Calculated properties

compound	symmetry	case	theory	strain-induced change in total energy [meV/atom]	mean biaxial stress (tension positive) [GPa]
CdZnSn₄O₁₀	Amm2	+1% biaxial strain parallel to (010)	MACE-MPA-0 (machine-learned potential)	1.780	2.009